Computed values

## InVO3(001) surface in Pnma, No. 62, film thickness 10.4 Å
GGA-PBEsol results
net magnetic moment: 0.30 μB per atom

## B2 iron monoaluminide(110) surface, film thickness 6.1 Å
GGA-PBEsol results
net magnetic moment: 0.83 μB per atom